Simulation summary

HfO2 in Pca21, W on Hf's site, net spin 1 μB at charge -5 and 0 μB at charge -6 by r²SCAN (remark: one charge is never the lowest (negative U); the same atoms are lower as another defect; an unsure charge correction; one charge would lose its carrier to a band; the host itself traps this carrier about as well; this method missed its lab check) => transition level ε(5-/6-) measured from the VBM 4.99 eV, transition level ε(5-/6-) measured down from the CBM -0.06 eV
diamond cubic silicon, In(Si)–Se(Si), net spin moment: 0 μB for charge +1, 1 μB for charge 0 by DD-r²SCAN => transition level ε(+/0) measured from the VBM 0.88 eV, donor ionization energy (+/0) 0.27 eV
quartz (silicon dioxide) in P3221, #154, P(O) by r²SCAN with HSE06 band edges (remark: an unsure finite-size correction; the carriers may be the host's own; a charge may not be stable; the host's gap may be too narrow; this method missed its lab check) => transition level ε(4+/3+) measured from the VBM 0.76 eV, transition level ε(4+/3+) measured down from the CBM 7.03 eV
hafnon (hafnium orthosilicate), P(Si)–Y(Hf), minimum-energy configuration at every charge state by HSEsol (remark: its two charges lie on unlike sites or axes; not checked against measurements) => transition level ε(0/2-) measured from the VBM 6.08 eV, pressure coefficient of ε(0/-2) − EV 22 meV/GPa, pressure coefficient of the (0/-2) transition level relative to the conduction band, as depth below the CBM 0 meV/GPa
hexagonal La2O3 in P-3m1, Fe on La's site, net spin 6 μB at charge +3 and 7 μB at charge +2, in a metastable form at charge +3 by HISS (remark: the same atoms are lower as another defect; may be a broken-symmetry spin state; the host itself traps this carrier about as well; this method missed its lab check) => transition level ε(3+/2+) measured from the VBM 0.99 eV, transition level ε(3+/2+) measured down from the CBM 4.90 eV
beta-Si3N4 in P63/m, Al on Si's site next to interstitial H, net spin 0 μB at charge 0 and 1 μB at charge -1, in a metastable form at charge 0 by HSE06 (remark: one charge is never the lowest (negative U)) => acceptor ionization energy (0/-) 4.61 eV, transition level ε(0/-) measured down from the CBM 1.16 eV
additional cobalt atom in the amorphous Al2SiO5 matrix, cell average, taking the minimum-energy configuration from each cell by r²SCAN+rVV10 on r²SCAN geometries (remark: not checked against measurements; a learned potential made the glass; charge or spin leaves the guest in some cells; inside a band) => transition level ε(3+/2+) measured from the VBM -0.47 eV
wurtzite AlN in P63mc, Pd on Al's site, net spin 1 μB at charge -2 and 0 μB at charge -3 by r²SCAN (remark: this method missed its lab check) => transition level ε(2-/3-) measured from the VBM 3.81 eV, transition level ε(2-/3-) measured down from the CBM 1.10 eV